At the HSE06 level, Cs3SO4Cl in P-43m, #215 shows a ΔEf of -1.9 eV per atom.
At the HSE06 level, CaZr2SeO8 in Cmmm shows a lowest Γ-point phonon frequency excluding acoustic modes (imaginary reported as negative) of 96.14 cm^-1.
At the TPSS level, W5Ti3 in Pm shows a calculated energy band gap of 0.0 eV.
According to PBEsol, GaO in Imm2 (-1% uniaxial strain along [010]) has a volume per atom of 15 A^3/atom.